{"formula": "single Cu adatom at a close-packed step on Cu(100) with Co in every other edge site", "xc": "transition-state theory on RPBE with PBEsol's prefactor", "remark": "the same calculation in r2SCAN+rVV10 missed its lab check on barriers; the added element's arrangement is assumed", "rate per path of hopping along the step's foot (25 °C) [s⁻¹]": 3.6e+07, "rate per path of hopping along the step's foot (100 °C) [s⁻¹]": 3.7e+08, "rate per path of hopping along the step's foot (250 °C) [s⁻¹]": 5.2e+09, "rate per path of hopping along the step's foot (400 °C) [s⁻¹]": 2.2e+10}